r2SCAN predicts that aluminum substituting for tin (Al(Sn)) in Ti₅Ga₂Sn (Fmmm) (1 in 4) has a substitution energy of 0.5 eV.